DFT results

crystal & case & functional & remark & I$_{IR}$ per cell (E ⊥ surface) [km/mol] \\
\hline
clean Si(111)-2×2 with adatoms & band of the Si-H stretch of SiH bonded to four Si (one mode per cell) at the reacting site after the step PH3(g) → PH2* + H* (at an adatom and the nearest rest atom (bare Si and bare Si)), 1.5 nm² cell & r2SCAN+rVV10 & not checked against measurements; this method's intensities are noisy on Si and Ge, and weak ones by twofold or more; the product may have lower forms & 50 \\
clean β-Si$_3$N$_4$(0001) surface & band of the antisymmetric C-H stretch of CH3 bonded to N (mixed with the symmetric C-H stretch of CH3 bonded to C; the lower in wavenumber of 2 such; 2 modes per cell) at the reacting site after the step Hf(NEtMe)4 → Hf(NEtMe)3* + NEtMe*, 1.5 nm² cell & rev-vdW-DF2 & not checked against measurements; the product may have lower forms & 2.5 \\
α-cristobalite SiO$_2$(101) surface with 4.9 single silanol groups per nm² & band of the rock of CH2 bonded to C and Si (mixed with the rock of CH3 bonded to C; rock of CH2 bonded to two C; one mode per cell) at the reacting site after the step O-H* + Si(nPr)Cl3 → O-Si(nPr)Cl2* + HCl, 1.6 nm² cell & rev-vdW-DF2 & not checked against measurements; the product may have lower forms & 0.2 \\
bare Ru(0001) & band of the antisymmetric Mo-O stretch of O bonded to Mo and Ru (one mode per cell) at the reacting site after the step MoO2Cl2 → MoO2Cl* + Cl*, 1.0 nm² cell & r2SCAN+rVV10 & not checked against measurements; the product may have lower forms & 0.0 \\
H/Ge(100)-(2×1) at 1 ML coverage (one H on each dimerized Ge) & band of the N-C stretch of CH2 bonded to C and N (mixed with the N-C stretch of CH3 bonded to N; skeletal bend at Hf bonded to Ge and three N; one mode per cell) at the reacting site after the step Ge-H* + Hf(NEtMe)4 → Ge-Hf(NEtMe)3* + HNEtMe, 1.3 nm² cell & rev-vdW-DF2 & not checked against measurements; the product may have lower forms & 12 \\